Simulation summary

Mo(CO)3 adsorbed on Mo/Si-terminated tetragonal MoSi2(110) by rev-vdW-DF2 → Mo-O bond length within the adsorbate 2.38 Å, longest C-O bond length within the adsorbate 1.22 Å